Simulation summary

Q: What does r2SCAN+rVV10 give for the (0001) facet of AcO in P-3m1?
A: The E_surf is 0.77 J/m^2.

Task: estimate the r²SCAN result for BaGe₆N₈ in Imm2.
Answer: B_0 136 GPa

Q: What does r²SCAN give for the (110) surface of MnSiN2 in Pna21?
A: The E_surf is 1.96 J/m^2.

Q: What does r²SCAN give for the (107) facet of Pd₄La₃Sb₄ in Immm?
A: The E_surf is 0.76 J/m^2.

Q: What does r²SCAN give for Pt3Pb7 in Im-3m?
A: The calculated bandgap energy is 0.00 eV.

Task: estimate the HSE06 result for TaYLa₂O₅Se₂ in Cmcm.
Answer: calculated bandgap energy 2.75 eV

Q: What does r²SCAN give for Pt₃Mg₂O₈ in P4₃32?
A: The B_0 is 135 GPa.

Task: estimate the r²SCAN result for Ba₂₅Ra₇O₃₂ in R-3m.
Answer: cell volume per atom 21.8 Å³ per atom

Q: What does r²SCAN give for the (001) facet of GaNiNd in P4/nmm (no spin)?
A: The E_surf is 0.58 J/m^2.

Task: estimate the derived from a search for surface states (r2SCAN) result for SrC₂ in P3₁21.
Answer: bulk bandgap retention at the surface with a semilocal functional 92 %

Q: What does r²SCAN give for Al₄Ni₃O₉ in C2/m?
A: The largest atomic magnetic moment is 1.60 Bohr magnetons, the μ_0M is 0.00 T and the energy change from FM to the most stable non-FM ordering is -109 meV per magnetic atom.

Task: estimate the r²SCAN result for the (101) facet of Zn₃Sr₃CsSi₂₀ in P4₂/mmc.
Answer: work function φ 3.55 eV

Q: What does r²SCAN give for SnIrRuMn in P4₂/mmc (remark: with spin-orbit coupling)?
A: The E_hull (compound itself excluded from the hull) is 38 meV/atom.

Task: estimate the r2SCAN+rVV10 result for the (100) facet of Th₂CAs in Fd-3m.
Answer: E_surf 1.08 J/m^2

Q: What does r²SCAN give for V_{Se}⁰ in BiSr₂LiSe in P4/nmm?
A: The total magnetic moment change ΔM upon vacancy formation is 0.00 Bohr magnetons.

Task: estimate the r²SCAN result for Sn₂TiO₆ in P4₂/mnm.
Answer: energy gain upon hole self-trapping 0.31 eV and STH level depth 1.42 eV

Q: What does r²SCAN give for V_{O}⁰ in IrLaO₃ in Pnma?
A: The total magnetic moment change ΔM upon vacancy formation is 0.00 Bohr magnetons.

Task: estimate the r²SCAN result for Pt₃La₂CaAs₃ in R-3c.
Answer: calculated bandgap energy 0.00 eV

Q: What does r²SCAN give for Co₂Nb₃Si in Fd-3m?
A: The net spin moment is 0.40 μ_B/atom.

Q: What does r²SCAN give for the (103) facet of Co₂ZrSi₂ in P4/nmm (no spin) (remark: perhaps lowered by a distortion)?
A: The E_surf is 2.12 J/m^2.

Q: What does r²SCAN give for W₂TiO₆ in P2₁/c?
A: The formation energy per atom is -2.48 eV/atom.

Q: What does r²SCAN give for the (101) surface of GeAs2O5 in Pbcn?
A: The E_surf is 0.14 J/m^2.

Task: estimate the r²SCAN result for RuNiP₂ in Pmn2₁.
Answer: crystal density 7.01 g/cm^3, E_hull (compound itself excluded from the hull) 118 meV/atom, cohesive energy 4.94 eV/atom and density of states at the Fermi level 0.54 per eV per atom

Task: estimate the r²SCAN result for Ni₁₅Mn₂La₂ in R-3m.
Answer: net spin moment 0.78 μ_B/atom